When the germanium–vacancy complex ($\mathrm{Ge_{Si}}$–$\mathrm{V_{Si}}$) in beta-Si$_{3}$N$_{4}$ (charge -1, spin 1/2, about C1 symmetry, nucleus: N with 3 Si at 1.73 to 1.75 Å, 2.84 Å from the atom with the most spin) is calculated with HSE, the isotropic ¹⁴N hyperfine coupling a is 2.93 MHz, the axial ¹⁴N hyperfine coupling b (A∥ = a + 2b) is 1.32 MHz, the quadrupole coupling eQVzz/h of ¹⁴N is -1.96 MHz, the field-gradient asymmetry η is 0.10, the net spin on the atom (in its Voronoi cell) is 0.021 electrons and the net s spin on the atom (in its PAW sphere) is 0.001 electrons.